Simulation summary

r2SCAN predicts that chalcopyrite silver gallium telluride has a largest eigenvalue of κ_lat (r2SCAN, phonon BTE, T = 300 K) of 1.74 W/m·K. r2SCAN predicts that Al5Sb3Te3 in Pmm2 has a largest eigenvalue of κ_lat (r2SCAN, phonon BTE, T = 300 K) of 13.72 W/m·K.